| Crystal | Space group | Theory | m_h* along c [m0] | Hole effective mass along the b axis [m0] |
|---|---|---|---|---|
| V3OF11 | Pc | r²SCAN+U+rVV10 | 4.0 | 50 |